Simulation summary

[r²SCAN+rVV10] Si(100)-(2×1), with one Cl on each dimer atom, reaction Cl* + AsH3 → AsH2* + HCl, 1.18 nm² cell: d_As-Si (new bond, product state) = 2.38 Å